First-principles data

| crystal | space group | method | r2SCAN+SOC band gap [eV] | lab value |
|---|---|---|---|---|
| Sr3In2P4 | Pnnm | r2SCAN + SOC | 1.00 | - |
| RbNaPdF6 | P312 | r2SCAN + SOC | 2.82 | - |
| NaInHfF6 | P-31c | r2SCAN + SOC | 4.57 | - |
| AgScSnS4 | Imma | r2SCAN + SOC | 0.37 | - |
| InSiS3 | C2/m | r2SCAN + SOC | 1.86 | - |
| ZnInGaSe3S | P1 | r2SCAN + SOC | 1.84 | - |
| Rb2Ge2Se5 | C2/c | r2SCAN + SOC | 1.99 | - |
| BaPd2P3 | P21/c | r2SCAN + SOC | 0.05 | - |
| BaPbF6 | R-3 | r2SCAN + SOC | 4.06 | - |
| LiSO3Br | C2/m | r2SCAN + SOC | 3.88 | - |
| K2TiF6 | Fm-3m | r2SCAN + SOC | 5.61 | - |
| Pb3ZrTi2O9 | Pmm2 | r2SCAN + SOC | 2.43 | - |
| Na2SnTeO6 | P21/c | r2SCAN + SOC | 2.08 | - |
| Ca2CeHfAs4 | P2/m | r2SCAN + SOC | 0.32 | - |
| InGaO3 | R-3 | r2SCAN + SOC | 2.43 | InGaO3 (β-Ga2O3 type, C2/m): band gap 3.3 eV (approximate) |
| CsRbCa2Sb2 | P4mm | r2SCAN + SOC | 1.95 | - |